Simulation summary

| compound | space group | case | functional | min. optical phonon freq. at Γ (imag. as negative) [cm^-1] |
|---|---|---|---|---|
| LuCu4In | F-43m | +3.6% biaxial strain parallel to (001) | HSE06 hybrid DFT | 94.58 |
| Pb2CdSnTe4 | R3m | -1% uniaxial deformation along [0001] | SevenNet-l3i5 (machine-learned potential) | 24.76 |
| Ba2ZrSnO6 | Fm-3m | - | r2SCAN meta-GGA | 83.00 |
| CaC2N2Se2 | C2/c | - | DFT (PBEsol) | 41.90 |
| GaSBr | C2/m | - | PET-OMat-S+D3(BJ) (machine-learned potential) | 41.67 |
| Zn2SnSiAs4 | I-42m | +0.8% biaxial strain in the (001) plane | r2SCAN meta-GGA | 71.96 |
| ScPd2ZnGa2 | P-3m1 | - | DFT (PBEsol) | 60.68 |
| ordered InP0.5As0.25Sb0.25 | P3m1 | - | WC | 29.14 |
| Pd2CuZn | P4mm | - | DFT (PBEsol) | 125.9 |
| MgHfPtZn | F-43m | +1.5% biaxial strain in (001), no Poisson relaxation | r2SCAN meta-GGA | 85.22 |
| ordered GaP0.5As0.25Sb0.25 | P-42m | - | GFN1-xTB (tight binding) | 59.04 |
| VWB4 | Immm | - | HSE06 hybrid DFT | -95.04 |